First-principles data

Compound & Case & Functional & Remark & Result \\
\hline
As$_{2}$Se$_{3}$ with an amorphous structure & one He atom, most stable site in a single supercell, center 3.1 Å from the nearest unperturbed host atom, shortest guest–host distance d(He–As) = 3.20 Å, static & r2SCAN+rVV10 & a learned potential made the glass & harmonic wavenumber of the guest with the glass held still (highest mode) 180 cm-1; harmonic wavenumber of the guest with the glass held still (2nd highest mode) 100 cm-1; harmonic wavenumber of the guest with the glass held still (3rd highest mode) 70 cm-1 \\
In$_{2}$O$_{3}$ with an amorphous structure & one He atom, most stable site in a single supercell, center 2.18 Å from the nearest unperturbed host atom, shortest guest–host distance d(He–O) = 2.28 Å, static & r2SCAN+rVV10 & a learned potential made the glass & harmonic wavenumber of the guest with the glass held still (highest mode) 490 cm-1; harmonic wavenumber of the guest with the glass held still (2nd highest mode) 400 cm-1; harmonic wavenumber of the guest with the glass held still (3rd highest mode) 220 cm-1 \\
normal-density amorphous SiO$_{2}$ generated by bond switching & one HCl molecule, most stable site in a single supercell, center 3.26 Å from the nearest unperturbed host atom, shortest guest–host distance d(H–O) = 2.01 Å, static & r2SCAN+rVV10 & the glass is a bond-switching model & harmonic wavenumber of the guest with the glass held still (highest mode) 2780 cm-1; harmonic wavenumber of the guest with the glass held still (2nd highest mode) 420 cm-1; harmonic wavenumber of the guest with the glass held still (3rd highest mode) 320 cm-1; harmonic wavenumber of the guest with the glass held still (4th highest mode) 90 cm-1; harmonic wavenumber of the guest with the glass held still (5th highest mode) 50 cm-1; harmonic wavenumber of the guest with the glass held still (6th highest mode) 40 cm-1 \\
SiOₓ glass (x = 1.75, simulated as Si$_{40}$O$_{70}$) & one He atom, most stable site in a single supercell, center 3.09 Å from the nearest unperturbed host atom, shortest guest–host distance d(He–O) = 3.10 Å, static & r2SCAN+rVV10 & the glass is a bond-switching model & harmonic wavenumber of the guest with the glass held still (highest mode) 100 cm-1; harmonic wavenumber of the guest with the glass held still (2nd highest mode) 70 cm-1; harmonic wavenumber of the guest with the glass held still (3rd highest mode) 60 cm-1 \\
TiSi$_{2}$O$_{6}$ with an amorphous structure & one NO molecule, most stable site in a single supercell, center 2.93 Å from the nearest unperturbed host atom, shortest guest–host distance d(N–Ti) = 2.46 Å, static & r2SCAN+rVV10 & a learned potential made the glass; the search can miss sites where the gas takes an electron or reacts & harmonic wavenumber of the guest with the glass held still (highest mode) 2000 cm-1; harmonic wavenumber of the guest with the glass held still (2nd highest mode) 210 cm-1; harmonic wavenumber of the guest with the glass held still (3rd highest mode) 130 cm-1; harmonic wavenumber of the guest with the glass held still (4th highest mode) 130 cm-1; harmonic wavenumber of the guest with the glass held still (5th highest mode) 70 cm-1; harmonic wavenumber of the guest with the glass held still (6th highest mode) 60 cm-1 \\